crystal, symmetry, functional, remark, formation energy [eV/atom]
Sc2SiGeSe6, "R3, rhombohedral", HSE06+D3(BJ), -, -1.19
CaPb3F8, "Pm-3m, cubic", optPBE-vdW, -, -2.94
CdSnSeTe, "R-3m, rhombohedral", PET-OMat-S (machine-learned potential), -, -0.36
Ba6SnS8, "Fm-3m, cubic", DFT-PBEsol, -, -1.79
Ba2SeTe, P4/mmm, DFT (r2SCAN), -, -2.22
WNi2Au, "P4/mmm, tetragonal", hybrid DFT (HSE06), doubtful: it includes the strain energy of another functional's geometry, 0.16
NbSiSb, "P4/nmm, tetragonal", optB88-vdW, -, -0.28
Hf2TaWC4, "Cmmm, orthorhombic", DFT-PBEsol, -, -0.66
YZr2Al6, "P6/mmm, hexagonal", DFT (r2SCAN), -, -0.51
Cs2Al2Sb2S, "C2/m, monoclinic", PET-OMAD-S (machine-learned potential), -, -0.67
RuPt4, "I4/m, tetragonal", SevenNet-l3i5 (machine-learned potential), -, -0.04
ordered Cd0.6Hg0.4Te, "I-4m2, tetragonal", LDA+SOC, doubtful: it includes the strain energy of another functional's geometry, -0.25
Pd3Pt2AuIn6, "Immm, orthorhombic", PET-OMat-S (machine-learned potential), -, -0.41
BaLa2ZnTe5, I4/mcm, PET-MAD-S 1.6 (machine-learned potential), -, -1.63
TiPtS2Se2, "P3m1, trigonal", rVV10, -, -0.82
PbCdTe2, "Pmc21, orthorhombic", DFT (r2SCAN), -, -0.43